Computed values

- CpH adsorbed on Si-terminated NbSi2(10-12): rev-vdW-DF2 smallest bond length between C of the adsorbate and Nb of the surface 2.56 angstrom, smallest bond length between C of the adsorbate and Si of the surface 1.93 angstrom, maximum C–C bond distance in the adsorbate 1.56 angstrom